First-principles data

crystal	symmetry	method	energy of formation [eV/atom]
AgAl	No. 166	PET-OMAD-S (machine-learned potential)	-0.1